Calculated properties

In₈As₇P (space group F4̄3m)
functional: HSE06
calculated band gap with SOC: 0.42 eV

ZrHfS (space group P3m1)
functional: r2SCAN
calculated band gap with SOC: 0.00 eV

InCuPtNi (space group F4̄3m)
functional: r2SCAN
calculated band gap with SOC: 0.00 eV

Sc₆BiSe₅ (space group C2/m)
functional: r2SCAN
calculated band gap with SOC: 0.00 eV